At the r²SCAN+rVV10 level, the band of the symmetric stretch of H bonded to B and Mo (mixed with the antisymmetric stretch of H bonded to B and Mo; the 2nd highest in wavenumber of 3 such; one mode per cell) at the reacting site after the step BH3 → BH2* + H* on clean Mo(110) (supercell cross-section 1.1 nm²) (remark: such values missed their lab check in r2SCAN+rVV10; the product may have lower forms) shows a harmonic wavenumber of 2193 cm-1 and a harmonic wavenumber with D in place of H of 1585 cm-1.

At the binary-encounter-Bethe (BEB) theory on G0W0 levels//ωB97X-D3(BJ) level, gaseous CuCp(N2) (name: (cyclopentadienyl)(dinitrogen)copper) (remark: not checked against measurements) shows a total electron-impact ionization cross section at 50 eV of 17.0 Å², a total electron-impact ionization cross section at 70 eV of 18.5 Å², a total electron-impact ionization cross section at 100 eV of 18.5 Å², a total electron-impact ionization cross section at 200 eV of 15.7 Å², a total electron-impact ionization cross section at 500 eV of 9.95 Å² and a total electron-impact ionization cross section at 1000 eV of 6.27 Å².